Computed values

Within DFT (r2SCAN), a neutral Y-site vacancy (next to 4 Sc and 8 Y) in Mg1 Sc1 Y2 (P4mm) (calculated in a cell of 32 atoms) is found to have a density of states within about 0.4 eV of the Fermi energy of 1.354 states/eV per atom.
Te-site As in a sheet of Ga2 S2 Te1 (on 1 of 12 sublattice sites) was studied in hybrid DFT (HSE06), where its density of states within about 0.4 eV of the Fermi energy equals 0.163 states/eV per atom.